Simulation summary

formula	symmetry	theory	formation energy per atom [eV/atom]
Sc3Bi2Se	Fddd	r²SCAN	-1.13
Cs₂IrOCl₅	No. 63	r²SCAN	-1.42